Computed values

With r2SCAN+U, we obtain for Ba3VO5 in I4/mcm a formation energy per atom of -2.94 eV atom⁻¹.
In experiments on GaF3 (R-3c), the formation enthalpy is -1175 kJ/mol. With r2SCAN+U, we obtain for GaF3 in P6322 a formation energy per atom of -2.90 eV atom⁻¹.
Calculations on Co4GaGe3 in R3, rhombohedral with r²SCAN yield a formation energy per atom of -0.09 eV atom⁻¹.
With r2SCAN+rVV10, we obtain for Zr2As2Te in Pnma, orthorhombic a formation energy per atom of -1.06 eV atom⁻¹.
Calculations on Ta3O in R-3c with r²SCAN yield a formation energy per atom of -0.89 eV atom⁻¹.
Calculations on LaTi3O6 in P21/m, monoclinic with r2SCAN+U yield a formation energy per atom of -3.34 eV atom⁻¹.
Calculations on SrCu2RhN3 in P-1 with r²SCAN yield a formation energy per atom of -0.24 eV atom⁻¹.
With r2SCAN+U, we obtain for CoMnAlO4 in Imma, orthorhombic a formation energy per atom of -2.31 eV atom⁻¹.